[r2SCAN+rVV10] TeO2 (101) (paratellurite structure)–Ti (0001) interface (remark: the interface didn't stay intact): interfacial distance = 1.05 Å
[r2SCAN+rVV10] La2O3 (0001) (A-type sesquioxide structure)–Hf (0001) interface (remark: this method failed a lab check: a work of adhesion's change between two substrates): work of separation (WoS) = 1.74 J/m2, work of adhesion (limited to the metal's work of cohesion) = 1.74 J/m2, angle of contact = 101 degrees